DFT results

Zn2PbSnTe4 (P2/m) | PBEsol | bulk modulus 53 GPa